We ran DFT (PBEsol) on the (101) surface plane of Mn2Pd3 [I4/mmm] (9.0 Å thick layer) (remark: not the ground state) and found that its surface energy per unit area is 1.92 J m⁻².
When a neutral S vacancy (site 2 of 3) in Zn6S5Se [C2] (36-atom cell) is calculated with PBE0, the computed widest DOS gap near the Fermi level E_F is 3.505 eV and the computed energy gap between occupied and unoccupied states is 3.505 eV.
When a neutral B vacancy (site 1 of 2) in Ga4B2As5Sb [P3m1] (36-atom cell) is calculated with r2SCAN meta-GGA, the mean outward displacement of first-shell atoms from the defect site is 0.156 Å and the maximum host-atom displacement is 0.297 Å.
We ran GW (G₀W₀@r2SCAN) on a Ba substitutional on Ca in davemaoite (calcium metasilicate) [Pm-3m] (on 1 of 8 sublattice sites) and found that its computed widest DOS gap near the Fermi level E_F is 6.221 eV and its computed energy gap between occupied and unoccupied states is 6.221 eV.
We ran r2SCAN meta-GGA on Mn8Co [I4/mmm] (remark: not the ground state; doubtful) and found that its V/N is 10.4 Å³/atom.
When the (100) surface plane of FrAuI2Cl [I4/mmm] (12.2 Å thick layer) is calculated with HSE06 hybrid DFT, the electron affinity is 4.88 eV.
We ran HSE06 hybrid DFT on Sb substituting for Te (6-fold site) in BaYCuTe3 [Cmcm] (1 in 18) (remark: doubtful: it includes the strain energy of another functional's geometry) and found that its substitutional energy is 2.31 eV.
When Lu substituting for In (11-fold site) in Ni2In3 [P-3m1] (1 in 18) is calculated with DFT (PBEsol), the substitutional energy is -0.41 eV.
When LaTeSe2O [P4/nmm] is calculated with r2SCAN meta-GGA, the average DOS within approximately ±0.2 eV of the Fermi level is 0.145 states/eV per atom.
When Y6AsBi5 [C2/m] is calculated with SevenNet-l3i5 (machine-learned potential), the V/N is 30.7 Å³/atom.
We ran PBEsol+D3(BJ) on a C substitutional on N (site 1 of 9) in BiN9 [P-1] (on 1 of 36 sublattice sites) (remark: doubtful: it includes the strain energy of another functional's geometry) and found that its substitutional energy is 2.74 eV.
When a neutral Ti vacancy defect (site 2 of 2) in Ti4AuGaC2 [P-6m2] (32-atom cell, chemical potentials of the pure elements) is calculated with r2SCAN+SOC (remark: doubtful: it includes the strain energy of another functional's geometry), the E_f is 4.55 eV.
We ran r2SCAN meta-GGA on Mg2ScPd [Cmcm] and found that its lattice parameter along the a axis is 3.935 Å, its lattice constant b is 9.824 Å and its cell length c is 8.339 Å.
When Ba3FeRuO8 [R3m] is calculated with r2SCAN meta-GGA, the E_form is -2.15 eV per atom.
We ran r2SCAN meta-GGA on a nanosheet of MnNiS4 [C2/m] (1L) (remark: doubtful: it includes the strain energy of another functional's geometry) and found that its E_form is -0.54 eV per atom.
We ran r2SCAN meta-GGA on Ta3Nb2Au [P4/mmm] and found that its lattice parameter along the a axis is 3.354 Å and its cell length c is 9.535 Å.
When a neutral O vacancy defect in Ba4In2O [P21/m] (cell size N_atoms = 28) is calculated with r2SCAN meta-GGA, the average DOS within approximately ±0.4 eV of the Fermi level is 0.793 states/eV per atom.
When a Se substitutional on P (5-fold site) in Rb3KZnP2 [R3m] (12.5% Se substitution) is calculated with r2SCAN meta-GGA, the lattice parameter along the a axis is 5.916 Å, the cell length c is 26.62 Å, the average distance from the impurity site to its closest neighbour is 2.322 Å and the volume change per atom is 2.748 %.
We ran vdW-DF3-opt1 on SrPdAuAs2 [P4/nmm] and found that its average DOS within approximately ±0.2 eV of the Fermi level is 0.309 states/eV per atom.
We ran r2SCAN meta-GGA on B substituting for C (next to 3 Ta and 3 V) in TiTa2VC3 [R3m] (1 in 12) (remark: doubtful: the average over energy may be far from the value at the Fermi level itself, and can even change the other way) and found that its average DOS within approximately ±0.4 eV of the Fermi level is 0.548 states/eV per atom.
We ran DFT-LDA on a neutral S vacancy (site 2 of 4) in Cd4HgS4Se [Cm] (30-atom cell, from the pure elements) and found that its E_f is 2.81 eV.
When Cs2Sr4BiSbO10 [C2/m] is calculated with mBJ, the median energy of optical transitions is 9.845 eV.
When the (10-10) surface plane of Pb5SnS4Se2 [P-3m1] (7.3 Å thick layer) is calculated with r2SCAN meta-GGA, the ionization energy is 5.13 eV.
We ran HISS on a Sc substitutional on Zr (8-fold site) in Zr5Ge4 [P63/mcm] (on 1 of 20 sublattice sites) and found that its average DOS within approximately ±0.4 eV of the Fermi level is 0.411 states/eV per atom.